Simulation summary

A sheet of Sn2SSe (space group Pmc21) (3 layers) was studied in LDA, where its calculated band gap equals 0.7 eV.

A neutral H interstitial in WGeSi (space group I4mm) (27-atom cell) was studied in GGA-PBE, where its mean density of states in a window of roughly ±0.4 eV centred on EF equals 0.194 states/eV per atom.

The neutral point defect V_Zr in Hf2ZrCN2 (space group I4/mmm, tetragonal) (30-atom cell, chemical potentials of the pure elements) was studied in GGA-PBEsol (remark: doubtful: it includes the strain energy of another functional's geometry), where its ΔEf equals 6.1 eV.

Within MACE-MPA-0+D3(BJ) (machine-learned potential), Al5InAs5P (space group Cm) is found to have an average volume per atom of 23 Å3/atom.

Within GGA-PBE, the NiAs2O6(11-20) surface (space group P-31m, trigonal) (thickness t = 9.7 Å) is found to have an E_vac − E_CBM of 6.0 eV.

The point defect S_O (site 4 of 4) in magnesium zinc oxide (MgZn2O3) (space group Pmm2, orthorhombic) (1 out of 24) was studied in revPBE+D3(BJ) (remark: doubtful: it includes the strain energy of another functional's geometry), where its substitution energy equals 2.2 eV.

Within r²SCAN, the GaAlNP(11-20) surface (space group R3m, rhombohedral) (thickness t = 6.9 Å) is found to have a calculated band gap of 1.0 eV.

Within GGA-PBE, TaNbCN (space group R3m) is found to have a mean density of states in a window of roughly ±0.4 eV centred on EF of 0.312 states/eV per atom.

PtPdSi2 (space group Pm) was studied in GGA-PBEsol, where its density ρ equals 10.08 g/cm^3, its avg. NN distance rNN equals 2.427 Å, its a-axis length equals 5.570 Å, its unit cell dimension b equals 3.533 Å, its c-axis lattice parameter equals 11.97 Å and its interaxial angle β in the conventional cell equals 90.05 deg.

A 2D sheet of Al2Ga4Se3S3 was studied in r²SCAN (remark: doubtful), where its average electron effective mass equals 0.53 mₑ.

Within LDA+U, MnZnOS (space group P3m1) is found to have a net magnetic moment μ of 1.2 Bohr magnetons per atom.

Within BLYP, cobalt nickel silicide (CoNiSi4) (space group P4/mmm, tetragonal) (remark: doubtful: it includes the strain energy of another functional's geometry) is found to have a ΔHf of -0.1 eV atom⁻¹.

Within vdW-DF, the neutral point defect Li_i in 3R graphite (C) (-0.75% biaxial (0001) strain, 32-atom supercell, elemental reference states) (remark: doubtful: it includes the strain energy of another functional's geometry) is found to have a ΔEf of 0.3 eV.

The point defect S_As (next to 6 Ir and 3 Sc) in scandium iridium arsenide (ScIrAs) (space group P-62m, hexagonal) (with 11.1% sulfur) was studied in AM05, where its mean density of states in a window of roughly ±0.4 eV centred on EF equals 0.428 states/eV per atom.

A neutral Sc-on-Ga antisite in Sc2GaAlO6 (space group R3) (40-atom cell, from the pure elements) was studied in GGA-PBE, where its ΔEf equals -4.2 eV.

Within PBE0@PBE, the B1 PbSe(001) surface (thickness t = 12.4 Å) is found to have an E_vac − E_CBM of 3.1 eV. As measured, PbSe (Fm-3m) has an electron affinity of 4.2 eV.

A sheet of AlGaPBr was studied in PBEsol+SOC, where its valence band maximum below the vacuum level equals 5.4 eV.

Within GGA-PBEsol, the L10 AuCu(110) surface (thickness t = 6.0 Å) is found to have a calculated band gap of 0.0 eV.

The point defect In_Al (site 3 of 3) in Ti-Ta-Al compound TiTaAl6 (space group Cmmm, orthorhombic) (1 out of 24) was studied in r²SCAN, where its a-axis length equals 5.443 Å, its unit cell dimension b equals 8.585 Å, its c-axis lattice parameter equals 5.431 Å, its mean dopant-site bond length (CN = 12) equals 2.874 Å and its change in cell volume per atom equals 1.479 %.

Pt substituting for Cu in ScCu2 (space group I4/mmm) (1 in 18) was studied in GGA-PBE, where its a-axis length equals 3.322 Å, its c-axis lattice parameter equals 8.405 Å, its mean dopant-site bond length (CN = 10) equals 2.764 Å and its change in cell volume per atom equals 0.877 %.

Within rev-vdW-DF2, a 2D sheet of titanium zirconium telluride (TiZrTe4) (space group P2/m, monoclinic) (thickness of 2 layers) (remark: doubtful: the k-mesh, or the interpolation on it, may be too coarse) is found to have a mean density of states in a window of roughly ±0.2 eV centred on EF of 0.327 states/eV per atom.

InAl3As4 (space group P-43m) was studied in r²SCAN, where its average volume per atom equals 24 Å3/atom.

TaSiC2 (space group P3m1, trigonal) was studied in GGA-PBE, where its mean density of states in a window of roughly ±0.4 eV centred on EF equals 0.405 states/eV per atom.

Within GGA-PBEsol, tungsten hafnium oxide (WHfO4) (space group Pmmm, orthorhombic) is found to have a mean density of states in a window of roughly ±0.4 eV centred on EF of 0.479 states/eV per atom.